Calculated properties

Compound	Case	Functional	Remark	Thermochemical threshold energy at 0 K [eV]
reaction GeF3(NH2)(g) + e⁻ → GeF3(g) + NH2⁻(g)	-	PBE0-D3(BJ)//ωB97X-D3(BJ)	not checked against measurements	3.19
gas-phase dissociative ionization e⁻ + acnac → CH3NCCHC(O)CH3⁺ + CH3 + 2 e⁻	parent molecule: the neutral radical of the 4-methylamino-3-penten-2-onato ligand	B2GP-PLYP-D3(BJ)//ωB97X-D3(BJ)	not checked against measurements	9.47
gas-phase dissociative electron attachment e⁻ + SnMe2I → SnMeI + CH3⁻	-	r2SCAN-D4//ωB97X-D3(BJ)	not checked against measurements	1.47
SeO + Cl⁻ channel of DEA to gaseous SeOCl	-	r2SCAN-D4//ωB97X-D3(BJ)	not checked against measurements	-1.17
gas-phase ion-pair formation e⁻ + MoCl3(OEt) → MoCl3⁻ + OEt⁺ (rearranged) + e⁻	-	ωB97M-V//ωB97X-D3(BJ)	not checked against measurements	6.95
SiHBr2 + H⁻ channel of DEA to gaseous SiH2Br2	-	CCSD(T)//ωB97X-D3(BJ)	not checked against measurements	3.10
gas-phase dissociative electron attachment e⁻ + Nb(NtBu)H3 → NbH3⁻ + NtBu	-	r2SCAN-D4//ωB97X-D3(BJ)	not checked against measurements; the double hybrid and the other functionals disagree	4.40
the gas-phase dissociative electron attachment e⁻ + SO3 → SO2 + O⁻	-	ωB97M-V//ωB97X-D3(BJ)	not checked against measurements	1.96
gas-phase dissociative ionization e⁻ + GeEtCl → GeCl + C2H5⁺ + 2 e⁻	-	B2GP-PLYP-D3(BJ)//ωB97X-D3(BJ)	not checked against measurements	10.62
the gas-phase dissociative ionization e⁻ + FeI(CO)4 → Fe(CO)4 + I⁺ + 2 e⁻	-	PBE0-D3(BJ)//ωB97X-D3(BJ)	not checked against measurements; includes a large, rough spin-orbit shift; a ground state's spin is unsure	12.57
the gas-phase dissociative ionization e⁻ + CoOI2 → CoI2 + O⁺ + 2 e⁻	-	r2SCAN-D4//ωB97X-D3(BJ)	not checked against measurements; a ground state's spin is unsure; an electronic state is unsure	16.20
the gas-phase dissociative electron attachment e⁻ + WCl5(SMe2) → WCl4(SMe2)⁻ + Cl	-	PBE0-D3(BJ)//ωB97X-D3(BJ)	not checked against measurements	0.68
gas-phase dissociative electron attachment e⁻ + toluene → Ph⁻ + CH3	-	ωB97M-V//ωB97X-D3(BJ)	not checked against measurements	3.30
the gas-phase ion-pair formation e⁻ + CoBr(CO)2 → CoBr(CO)⁻ + CO⁺ + e⁻	-	CCSD(T)//ωB97X-D3(BJ)	not checked against measurements	12.95
the gas-phase dissociative ionization e⁻ + WCl(OH) → WCl⁺ + OH + 2 e⁻	-	r2SCAN-D4//ωB97X-D3(BJ)	not checked against measurements; a ground state's spin is unsure	12.63
gas-phase dissociative electron attachment e⁻ + IrCp(CO)(PMe3) → Ir(CO)(PMe3)⁻ + Cp	-	r2SCAN-D4//ωB97X-D3(BJ)	not checked against measurements	2.87
capture of a free electron by vapor-phase MoBr(CO)3 with dissociation to MoBr(CO)2⁻ + CO	-	B2GP-PLYP-D3(BJ)//ωB97X-D3(BJ)	not checked against measurements	-0.61
the gas-phase dissociative ionization e⁻ + Si(vinyl)F → SiF⁺ + C2H3 + 2 e⁻	-	r2SCAN-D4//ωB97X-D3(BJ)	not checked against measurements	11.00
gas-phase electron-impact dissociative ionization Fe(PF3) + e⁻ → Fe⁺ + PF3 + 2e⁻	-	ωB97M-V//ωB97X-D3(BJ)	not checked against measurements; a ground state's spin is unsure	7.84
gas-phase DEA process e⁻ + Cu(NH2) → Cu + NH2⁻	-	r2SCAN-D4//ωB97X-D3(BJ)	not checked against measurements	2.04
gas-phase dissociative ionization e⁻ + TeMe(SiH3) → Te(SiH3)⁺ + CH3 + 2 e⁻	-	ωB97M-V//ωB97X-D3(BJ)	not checked against measurements	10.70
gas-phase dissociative ionization e⁻ + Si(OH)(OMe)2 → Si(OMe)2 + OH⁺ + 2 e⁻	-	PBE0-D3(BJ)//ωB97X-D3(BJ)	not checked against measurements	16.35
gas-phase dissociative ionization e⁻ + BMe(OH2) → BMe⁺ + H2O + 2 e⁻	-	r2SCAN-D4//ωB97X-D3(BJ)	not checked against measurements	8.56
Cl⁻ + SiHBr⁺ ion-pair channel of gas-phase SiHClBr under electron impact	-	r2SCAN-D4//ωB97X-D3(BJ)	not checked against measurements	8.84